GeSbSe (C2/m, No. 12), two-dimensional structure, 1 layer thick | r2SCAN+rVV10 (remark: doubtful: it includes the strain energy of another functional's geometry) | enthalpy of formation 0.0 eV/atom
Zn3Mg2S4Te (Cm, No. 8), neutral Cu interstitial defect, supercell size: 30 atoms, reference: pure elements | DFT-LDA (remark: doubtful: it includes the strain energy of another functional's geometry) | defect formation enthalpy ΔHf 2.0 eV
NbS2 (R-3m, No. 166), two-dimensional structure, 4-layer slab | r2SCAN+D3(BJ) | workfunction 5.4 eV
SnOsNbLi (F-43m, No. 216) | rev-vdW-DF2 (remark: doubtful: the gap is so narrow that the bands may be inverted) | me* 0.34 m₀
ordered Ga0.25Al0.75As (R3m, No. 160), Pb replacing Al (site 4 of 6), 1-in-18 replacement | BLYP (remark: doubtful) | net spin magnetisation per cell 0.201 μ_B | highest spin magnetic moment among all atomic sites 0.022 μ_B
Al2AgNi (P4/mmm, No. 123), Fe replacing Ni, 1-in-8 replacement | r²SCAN (remark: doubtful) | net spin magnetisation per cell 1.991 μ_B
Ca2YGa6, (10-10) film, about 13 Å thick ({11-20} on the underlying hexagonal axes) | HSE | mean density of states in a window of roughly ±0.2 eV centred on EF 0.398 states/eV per atom
Ta5W4Ru (P4/mmm) | r²SCAN | mean density of states in a window of roughly ±0.4 eV centred on EF 0.552 states/eV per atom
CuAs2Se (P3m1, No. 156), two-dimensional structure, 1 layer thick | DFT-LDA | enthalpy of formation 0.1 eV/atom
PdN2O6, neutral O vacancy (site 1 of 3) in a sheet, 36-atom simulation cell | HISS (remark: doubtful) | electron affinity (EA) 4.4 eV
delafossite InCuO2, Se replacing In, 1-in-7 replacement | r²SCAN | lattice parameter a 3.310 Å | lattice constant c 17.47 Å | average bond length at the dopant site (6 nearest neighbors) 2.099 Å | volumetric strain based on volume per atom 0.414 %
PbS2, (010) thin film, ~10 Å thick, outermost Pb replaced by Mn | HSE (remark: doubtful) | calculated bandgap energy 0.5 eV
SnMn2MgO6 (R3, No. 146), S replacing O (site 1 of 2), 1-in-24 replacement | r²SCAN | net spin magnetisation per cell 32 μ_B | highest spin magnetic moment among all atomic sites 4.077 μ_B
PbLi2GeCl6 (R3, No. 146) | GGA-PBEsol | lattice parameter a 6.734 Å | lattice constant c 17.77 Å | density 3.615 g/cm3 | mean NN distance 2.506 Å | average distance from Li to its 6 nearest neighbors 2.562 Å
CoBaSe2O8 (R-3, No. 148), neutral O vacancy (4-fold site), 36-atom simulation cell | r2SCAN+rVV10 | net spin magnetisation per cell 9 μ_B | highest spin magnetic moment among all atomic sites 2.652 μ_B
Ti4O5 (I4/m, No. 87) | HSE | mean density of states in a window of roughly ±0.4 eV centred on EF 0.305 states/eV per atom
AgHfGe2 (P4/nmm, No. 129) | HISS | calculated bandgap energy 0.0 eV
HfSc2SiO7 (Cm, No. 8) | GGA-PBEsol | compression modulus 129 GPa
Al2Ta2Hf (101) (P4/mbm, No. 127), 10.8 Å thick | HSE | mean density of states in a window of roughly ±0.2 eV centred on EF 0.424 states/eV per atom
CrNbS5 (P21/m, No. 11), two-dimensional structure, 1 layer thick | r2SCAN+rVV10 | enthalpy of formation -0.9 eV/atom
CuO (P42/mmc) | rev-vdW-DF2 | mean density of states in a window of roughly ±0.4 eV centred on EF 0.577 states/eV per atom
Ba8Pd3Cu (R-3m), Ni substituting for Pd, 1 in 6 | r2SCAN+rVV10 | substitutional energy 1.6 eV
AlGa2MgCa, (100) thin film, ~11 Å thick, outermost Al replaced by Ge | HSE | calculated bandgap energy 0.0 eV
Ga2IrBa (11-20) (R-3m, No. 166), 6.4 Å thick | HSE12 | workfunction 3.2 eV
Sc2Te, (100) thin film, ~8 Å thick, outermost Sc replaced by Al | HSE | workfunction 3.4 eV
Zn3MgCd4O8 (P1, No. 1) | r²SCAN | density 5.941 g/cm3 | mean NN distance 2.027 Å | lattice parameter a 5.871 Å | b lattice parameter 6.737 Å | lattice constant c 6.858 Å | average distance from Zn to its 4 nearest neighbors 1.986 Å
Co2Pt3Cu7 (Cmmm) | HSE | calculated bandgap energy 0.0 eV
Sn2SiSe3S (Cm, No. 8) | PBE0 | calculated bandgap energy 1.9 eV
ZnSn2PbSe4 (P2/m, No. 10) | vdW-DF2 | mean density of states in a window of roughly ±0.4 eV centred on EF 0.179 states/eV per atom
GaNa4I5 (100) (C2/m, No. 12), 13.1 Å thick | vdW-DF2 | valence band maximum below the vacuum level 5.2 eV
In2TlRbICl3 (Pm, No. 6) | HSE (remark: doubtful: the cell and its end members may not have kept one structure) | alloy formation enthalpy from the P2/m parent compounds RbTlIn2I4 and RbTlIn2Cl4 13.44 meV per atom
pyrite-type PdSe2, Mg replacing Pd, 1-in-8 replacement | r2SCAN+SOC (remark: doubtful: it includes the strain energy of another functional's geometry) | substitutional energy -1.6 eV